Calculated properties

compound, space group, system, theory, remark, result
InGaO3, R-3, N on O's site, r2SCAN with HSE06 band edges, further charges may be stable, unpaired-spin count for q = +3 0.00; unpaired-spin count for q = +2 1; unpaired-spin count for q = 0 1; unpaired-spin count for q = -1 0.00
rhombohedral Sc6TeO12, R-3, Sc on the Te site (Sc_Te), r2SCAN with HSE06 band edges, -, unpaired-spin count for q = 0 1; unpaired-spin count for q = -1 0.00; unpaired-spin count for q = -2 1; unpaired-spin count for q = -3 0.00
orthorhombic C10H8N6Se2Zn, Cmce, "S-on-N substitution (S_N), 8f lattice site located at 0, 0.1, 0.86", r2SCAN+rVV10 with HSE06 band edges, -, unpaired-spin count for q = +1 0.00; unpaired-spin count for q = 0 1; unpaired-spin count for q = -1 0.00
anatase TiO2, I41/amd, Be on Ti's site, r2SCAN with HSE06 band edges, further charges may be stable, unpaired-spin count for q = +3 1; unpaired-spin count for q = +2 0.00; unpaired-spin count for q = +1 1; unpaired-spin count for q = -2 0.00
Nb2Pd3Se8, Pbam, Nb vacancy, r2SCAN with HSE06 band edges, -, unpaired-spin count for q = +1 0.00; unpaired-spin count for q = 0 1; unpaired-spin count for q = -1 0.00
LaYTe3, Cmcm, Zr on La's site, r2SCAN+rVV10 with HSE06 band edges, -, unpaired-spin count for q = +1 0.00; unpaired-spin count for q = 0 1
orthorhombic Cd2ZnSe3, Imm2, Cd vacancy (V_Cd), r2SCAN+rVV10 with HSE06 band edges, -, unpaired-spin count for q = +2 0.00; unpaired-spin count for q = -1 1; unpaired-spin count for q = -2 0.00
orthorhombic BaSi2O2N2, Pbcn, Si vacancy (V_Si), r2SCAN with HSE06 band edges, -, unpaired-spin count for q = +4 0.00; unpaired-spin count for q = +2 0.00; unpaired-spin count for q = +1 1; unpaired-spin count for q = 0 0.00; unpaired-spin count for q = -1 1; unpaired-spin count for q = -4 0.00
rhombohedral CaZr(SO4)3, R3c, "N-on-O substitution (N_O), Wyckoff site 18b, x = 0.19, y = 0.45, z = 0.32", r2SCAN with HSE06 band edges, -, unpaired-spin count for q = +1 2; unpaired-spin count for q = 0 1; unpaired-spin count for q = -1 0.00
Si5O(PO4)6, R-3, "C on O's site, site 18f at 0.08 0.87 0.14", r2SCAN with HSE06 band edges, -, unpaired-spin count for q = +2 0.00; unpaired-spin count for q = 0 2; unpaired-spin count for q = -1 1; unpaired-spin count for q = -2 0.00
monoclinic Ca4SiN4, P21/c, "Li-on-Ca substitution (Li_Ca), atomic position 4e: 0.35, 0.65, 0.23", r2SCAN with HSE06 band edges, -, unpaired-spin count for q = 0 1; unpaired-spin count for q = -1 0.00
anti-bixbyite Mg3P2, -, Li-on-Mg substitution (Li_Mg), r2SCAN with HSE06 band edges, further charges may be stable, unpaired-spin count for q = +3 0.00; unpaired-spin count for q = 0 1; unpaired-spin count for q = -1 0.00